KN$_3$(11-20) slab (R-3m), 10.3 Å film by PBEsol => calculated band gap 3.86 eV
AlInN$_3$Sc (C2/c) by TM => harmonic mean of the directional hole effective masses 0.608 m_e
LaFe5Al7 (C2), Co substituting for Fe (next to 7 Al and 3 Fe), 1 in 10 by r²SCAN => DOS within ~0.4 eV of E$_F$ 0.492 states/eV per atom, spin polarization around the Fermi energy -33.75 %, total magnetization of the cell 21.66 Bohr magnetons, maximum local spin moment 2.804 Bohr magnetons
MoReS$_3$Se (P2/m) by r2SCAN+D3(BJ) => lattice parameter a 5.584 Å, unit-cell parameter b 3.165 Å, lattice constant c 12.47 Å, D$_{calc}$ 6.892 g/cc, avg. NN distance r$_{NN}$ 2.398 Å, β angle of the conventional unit cell 90.04 °
Mg4IrCu3 (P4/mmm), neutral Mg-on-Cu antisite (site 3 of 3), 32-atom cell by PBEsol => DOS within ~0.4 eV of E$_F$ 0.377 states/eV per atom
Ga$_2$In$_2$S$_3$Se (Cm), nanosheet, 2 layers by HSE06+D3 => cleavage energy E$_{cl}$ 0.20 J/m^2
AlCuPtTi$_2$ (Amm2) by PBEsol => volume 14.4 Å³/atom
Ag$_2$Al$_7$Y$_3$ (C2/m), point defect Ga$_{Al}$ (6-fold site), 1 in 21 by PET-MAD-S 1.6 (machine-learned potential) => ΔE$_{sub}$ -0.04 eV
Hf$_6$MnZr$_2$ (P-62m) by HSE06 => DOS within ~0.4 eV of E$_F$ 0.890 states/eV per atom
HfSeTi$_2$, slab model of the (110) surface, about 10 Å thick (on the ordered crystal's own axes) by HSE06 => calculated band gap 0.00 eV
Hf2Ta2C3 (R3m), (11-20) surface, 4.8 Å film by r²SCAN => vacuum work function 3.62 eV
Na2TiF6 (P-31m), neutral Li interstitial, 27-atom cell by PBEsol => total magnetization of the cell 1 Bohr magnetons, maximum local spin moment 0.259 Bohr magnetons